Computed values

Q: What does ωB97M-V/SMD//B3LYP-D4 give for the first transition state for Ga–O bond cleavage in GaCl2(H2O)-OGa(OH)2(H2O) (Ga2O3 cluster model) by HF in water (3 further explicit waters, etchant at 1 mol/L, a path on which the metal first binds the new group; at this point: Ga-F forms)?
A: The Ga-O Wiberg bond order (bond to the leaving group) is 0.49, the intrinsic atomic orbital charge on the central Ga is 1.05 e, the intrinsic atomic orbital charge on the leaving O is -0.81 e and the Ga-F Wiberg bond order (forming bond) is 0.14.

Task: estimate the ωB97M-V/SMD//B3LYP-D4 result for the first transition state in the aqueous cleavage of the Ga-O bond of Ga(OH)2(H2O)-OGa(OH)2(H2O) (a cluster model of Ga2O3) by NH2OH (by its O) (3 further explicit waters, etchant at 1 mol/L, a path on which the metal first binds the new group; at this point: Ga-O forms and H transfer).
Answer: Ga-O Wiberg bond order (bond to the leaving group) 0.46 and intrinsic atomic orbital charge on the leaving O -0.83 e